Calculated properties

amorphous HfO2 with 6.7 OH per nm², surface Hf atom (bonded to 6 O, and to O of the adsorbate; 3.0 Å below the adsorbate-free surface's top heavy atom) beside intact adsorbed BuOH, coverage 0.84 per nm² by r2SCAN on r2SCAN+rVV10 geometries (remark: one small patch, and a learned potential made the glass) → net Bader charge of the hafnium atom in the ground state 2.68 e, Bader atomic charge q(Hf) in the core-hole final state, hole charge counted 2.83 e